Mg5CuSn3 (P3m1) was studied in DFT (r2SCAN), where its calculated E_gap equals 0.00 eV.
Within optB86b-vdW, KInBr2 (Cmcm) is found to have a calculated E_gap of 1.65 eV.
Within hybrid DFT (HSE06), NaMgSeCl (Pmc21) is found to have a calculated E_gap of 3.71 eV.
Lu2CBr2 (No. 166) was studied in hybrid DFT (HSE06), where its calculated E_gap equals 1.60 eV.